{"compound": "MoGdN3", "space_group": "Cmcm", "method": "DFT-PBEsol", "θD from the mean sound velocity [K]": 430.0}
{"compound": "AlGa4Sb4As", "space_group": "I-4m2", "method": "DFT-PBEsol", "ΔEf [eV atom⁻¹]": -0.13}
{"compound": "KLiCdO2", "space_group": "P3m1", "method": "DFT-PBEsol", "mean atomic volume [Å³ per atom]": 14.3}
{"compound": "HfZrSe2Te2", "space_group": "P2/m", "system": "in the unit cell of ZrTiSe2Te2", "method": "rVV10", "remark": "without LO-TO splitting", "highest-frequency Γ mode without LO–TO splitting [1/cm]": 227}
{"compound": "WMoTi4C4", "space_group": "Pm", "system": "under biaxial strain of +0.75% in the (001) plane", "method": "PET-MAD-S 1.6 (machine-learned potential)", "ΔE vs. the undeformed cell [meV per atom]": 1.643, "⟨σ∥⟩ (tension positive) [GPa]": 2.956}
{"compound": "ZnCdCaS3", "space_group": "Cm", "method": "r²SCAN+D3(BJ)-ATM", "εs": 7.9}
{"compound": "SrBa2SiO5", "space_group": "I4/mcm", "method": "r²SCAN+D3(BJ)", "remark": "doubtful", "hole effective mass (harmonic mean over directions) [m_0]": 1.164}
{"compound": "AlTa2W", "space_group": "P42/mmc", "method": "r²SCAN+SOC", "computed energy gap [eV]": 0.00}